DFT results

At the PET-OMat-S (machine-learned potential) level, Rb2TlI3 in Immm shows a lowest zone-center optical phonon frequency (negative if imaginary) of 14.92 cm^-1.

At the PBEsol level, Hf2Co in P-3m1 shows a lowest zone-center optical phonon frequency (negative if imaginary) of -91.01 cm^-1.